Q: What does r2SCAN+rVV10 give for chalcopyrite BeSnAs₂?
A: The largest eigenvalue of κ_lat (r2SCAN, phonon BTE, T = 300 K) is 26.34 W/m·K and the Δκ_L/κ_L from natural to isotopically pure composition (r2SCAN+vdW, 300 K) is 6.76 %.

Q: What does DFT-r2SCAN give for Li₈TiO₆ (P6₃cm, No. 185)?
A: The largest eigenvalue of κ_lat (r2SCAN, phonon BTE, T = 300 K) is 6.33 W/m·K.

Task: estimate the DFT-r2SCAN result for Ni₇Ge₃ (C2/m, No. 12).
Answer: total magnetic moment per atom 0.0 μ_B/atom

Task: estimate the DFT-r2SCAN result for VFe₃Si₂ (P3̄m1, No. 164).
Answer: −Re(ε)/Im(ε) at a wavelength of 633 nm 0.00 and reflectivity R(λ = 633 nm) 55 %

Q: What does r2SCAN's bands fitted to HSE06's (with spin-orbit coupling) give for ordered CuGaTe₁.₅Se₀.₅ (C2, No. 5)?
A: The band gap used in the calculation (HSE06 with spin-orbit coupling) is 1.18 eV.

Q: What does Boltzmann equation in r2SCAN, with Nd's mass set to 209 give for neodymium arsenate (NdAsO₄) (I4₁/a, No. 88) (temperature: 300, mass of: Nd, mass: 209.0)?
A: The coherence fraction κ_C/(κ_P + κ_C) at 300 K from r2SCAN BTE calculations with one element's mass modified is 2.49 %, the four-phonon contribution to the total scattering rate of heat-carrying phonons at 300 K with one element's mass modified (BTE, r2SCAN) is 2.7 %, the phonon mean free path at 50% cumulative lattice thermal conductivity at 300 K (BTE, r2SCAN, one element's mass changed) is 61.5 nm, the BTE-calculated LTC along the a axis at 300 K using r2SCAN with one element assigned a different mass is 8.69 W/m·K, the r2SCAN lattice thermal conductivity κ_lat in the b direction at 300 K from the Boltzmann transport equation with one element's mass altered is 8.69 W/m·K and the phonon thermal conductivity in the c direction at 300 K from the BTE with r2SCAN force constants and one element assigned a different mass is 6.31 W/m·K.

Task: estimate the DFT-r2SCAN result for the CuBeGaSe₃ (112) surface (Cm, No. 8).
Answer: surface energy per unit area 0.5 J/m^2

Q: What does r2SCANh, of the electrons alone, at long wavelengths give for ordered K₀.₆₂₅Li₀.₃₇₅TiO₅As (P1, No. 1)?
A: The birefringence Δn is 0.110 and the refr. index is 1.799.

Task: estimate the r2SCAN+U result for TlCrAsO₆ (C2, No. 5).
Answer: mean atomic volume 11 A^3/atom

Task: estimate the DFT-r2SCAN result for marcasite-type iron diphosphide.
Answer: total magnetic moment per atom 0.0 μ_B/atom

Q: What does DD-r2SCANH with spin-orbit coupling give for Ba2Zr7O16 (R-3)?
A: The computed E_gap is 6.2 eV.

Q: What does a fit to the RPA's screening (on r2SCAN's bands) give for Hf₂(CN₂)N₂ (P3̄m1, No. 164)?
A: The range-separation parameter μ is 1.43 Å⁻¹.

Task: estimate the DFT-r2SCAN result for Sc₅GeTe₅ (C2/m, No. 12).
Answer: modulus of rigidity 39 GPa and Young's modulus 95 GPa

Task: estimate the r2SCAN+rVV10 result for the (110) surface of K2Sn2S5 (C2/c).
Answer: surface energy per unit area 0.3 J/m^2

Task: estimate the DFT-r2SCAN result for HfNi₂Si₂ (I4/mmm, No. 139).
Answer: bulk modulus B 190 GPa

Task: estimate the a thermal average over PBEsol's bands (fitted to HSE06's, with spin-orbit coupling) result for MgAl₂Te₄ (I4̄, No. 82).
Answer: conductivity effective mass of holes from the HSE06 band structure 0.831 m_e